DFT results

We ran r2SCAN+D4 on hexagonal GeSb2Te4 (R-3m) and found that its crystallographic density Dx is 6.29 g cm⁻³ and its decomposition energy (negative if stable) is 12 meV/atom. When it is measured, the density is 6.467 g/cm³ (stable, layered, calculated from lattice parameters).